Task: estimate the r2SCAN result for the (110) surface plane of Hf-Pd-In compound HfPd5In4 in #123 (9.4 Å thick).
Answer: surface energy σ 0.97 J/m^2